{"compound": "B1 C1 La2 Rh6", "space_group": "Fm-3m", "method": "MS1", "DOS near EF (about ±0.2 eV) [states/eV per atom]": 0.544}
{"compound": "AgAsSe", "space_group": "P-3m1", "system": "on the lattice of CuAsSe", "method": "DFT (LDA)", "DOS near EF (about ±0.2 eV) [states/eV per atom]": 0.350}